Simulation summary

Formula & Space group & System & Method & Remark & Result & measured \\
\hline
ordered Sc$_{2}$Te$_{0.75}$Se$_{2.25}$ & C2, no. 5 & ε$_{biax}$ = +4.5% in the (010) plane & r2SCAN & - & V/N 27.4 Å³/atom & - \\
Mg$_{2}$Sb$_{2}$Zn & Ibam, no. 72 & - & HSE06 & doubtful: it includes the strain energy of another functional's geometry & E$_{f}$ -0.30 eV/atom & - \\
1T-CCl$_{2}$Sc$_{2}$ & - & - & HSE06+D3(BJ) & - & calculated minimum vertical band gap 1.993 eV & - \\
BaFeLaMg$_{2}$ & P4/mmm, no. 123 & ε$_{biax}$ = -1% in the (001) plane & PBEsol & - & calculated band gap 0.00 eV & - \\
tetragonal O$_{4}$V$_{2}$Zn & - & pressure: 6 GPa & BEEF-vdW & - & total magnetic moment per atom 0.00 μB per atom & - \\
GaNiPtRu & F$\bar{4}$3m, no. 216 & - & SOGGA & - & softest optical mode frequency at q = 0 (negative if unstable) 138.6 cm-1 & - \\
ordered CdS$_{0.25}$Se$_{0.75}$ & P4/mmm, no. 123 & - & WC & - & density of states within about 0.2 eV of the Fermi energy 0.262 states/eV per atom & - \\
VZr5C6 & C2/m & - & BEEF-vdW & doubtful: it includes the strain energy of another functional's geometry & E$_{f}$ -0.77 eV/atom & - \\
MnRu4Sn3 & I4/mmm & - & MACE-MPA-0 (machine-learned potential) & - & E$_{f}$ -0.11 eV/atom & - \\
LiNaAl2Se4 & I-42m & on the lattice of LiAgAl2Se4 & LDA & - & electron band mass 0.21 m_e & - \\
Bi$_{2}$Li$_{3}$Y & P$\bar{3}$m1, no. 164 & - & r2SCAN-L & doubtful: it includes the strain energy of another functional's geometry & E$_{f}$ -0.74 eV/atom & - \\
Cs$_{2}$F$_{5}$Mn & P4/mmm, no. 123 & ε$_{biax}$ = +1% in the (001) plane & PBEsol & not the ground state & lattice strain perpendicular to the (001) planes -0.459 % & - \\
CFeY$_{2}$ & Immm, no. 71 & ferromagnetic (001) planes stacked antiferromagnetically & AM05 & - & V/N 20.2 Å³/atom & - \\
GaKS$_{4}$Sn & I$\bar{4}$, no. 82 & - & PBEsol+D3(BJ) & doubtful & directional harmonic mean hole mass ⟨1/m$_{h}$*⟩⁻¹ 2.688 m_e & - \\
CoMn$_{3}$Ni$_{4}$ & P4/mmm, no. 123 & - & OFR2 & - & density of states within about 0.2 eV of the Fermi energy 1.091 states/eV per atom; spin polarization around the Fermi energy 21.79 %; largest atomic spin magnetic moment 1.916 μB & - \\
Au$_{3}$Ni$_{3}$Sn$_{2}$ & Pm, no. 6 & ε$_{biax}$ = -0.8% in the (001) plane & PET-OMat-S (machine-learned potential) & - & strain energy E$_{s}$ 0.703 meV atom⁻¹; average in-plane stress (tensile positive) -0.837 GPa & - \\
AlCu$_{3}$Pt$_{4}$ & I4/mmm, no. 139 & - & PET-OMAD-S (machine-learned potential) & - & V/N 13.4 Å³/atom & - \\
AlAs$_{8}$B$_{3}$Ga$_{4}$ & Pmm2, no. 25 & - & PET-OMat-S (machine-learned potential) & - & bulk elastic modulus 79 GPa & - \\
BCePRu$_{2}$ & Cmcm, no. 63 & - & HSE06 & - & E$_{f}$ -0.85 eV/atom & - \\
Al$_{4}$IrNi$_{2}$Pt & Amm2, no. 38 & - & r2SCAN & - & V/N 12.9 Å³/atom & - \\
Ba3ScAl2O9 & P-3m1 & - & PBEsol & - & density of states within about 0.4 eV of the Fermi energy 0.841 states/eV per atom & - \\
CuO2F & C2221 & on the lattice of AuO2F & SCAN+rVV10 & - & calculated minimum vertical band gap 0.784 eV & - \\
CoNbRu$_{2}$ & Pmm2, no. 25 & - & SevenNet-l3i5 (machine-learned potential) & without LO-TO splitting & maximum zone-center phonon frequency (no LO-TO splitting) 242 cm-1 & - \\
Al$_{8}$IrRh$_{5}$ & P2/m, no. 10 & ε$_{biax}$ = -0.75% in the (001) plane & PET-OMat-S (machine-learned potential) & - & V/N 14.9 Å³/atom & - \\
CN$_{2}$OSe$_{2}$ & P2$_{1}$2$_{1}$2$_{1}$, no. 19 & pressure: 1 GPa & rev-vdW-DF2 & - & calculated band gap 0.92 eV & - \\
A-lanthanum(III) oxide & - & ε$_{biax}$ = +2% in the (11$\bar{2}$0) plane & PBEsol & - & lattice parameter along the a axis 3.945 Å; c-axis length 6.157 Å; D$_{calc}$ 6.654 g cm⁻³; average nearest-neighbor distance 2.420 Å; shortest O–neighbor distance in the first coordination shell 2.352 Å; longest O bond length in the first coordination shell 2.785 Å & unstrained La2O3 (P-3m1): a = 3.938, c = 6.136 Å (298 K), density = 6.51 g/cm³ (theoretical full density) \\
AlMg$_{2}$Pd & P4/mmm, no. 123 & ε_[100] = -3.6%, uniaxial & HSE06 & - & density of states within about 0.2 eV of the Fermi energy 0.266 states/eV per atom; Fermi velocity averaged over the Fermi surface 11.40 10⁵ m/s & - \\
CGe$_{12}$Sn$_{3}$ & P3m1, no. 156 & - & HSE06 & - & calculated band gap 0.00 eV & - \\
AsIn$_{3}$P$_{2}$ & I$\bar{4}$m2, no. 119 & - & MACE-MPA-0 (machine-learned potential) & - & V/N 27.6 Å³/atom & - \\
PtB & R-3m & - & r2SCAN & - & density of states within about 0.2 eV of the Fermi energy 0.170 states/eV per atom; Fermi velocity averaged over the Fermi surface 4.157 10⁵ m/s & - \\
TiPd2 & I4/mmm & at 5 GPa & MEAM (force field) & - & V/N 14.7 Å³/atom & - \\
HfSbTe$_{4}$ & C2/m, no. 12 & - & rev-vdW-DF2 & - & V/N 31.4 Å³/atom & - \\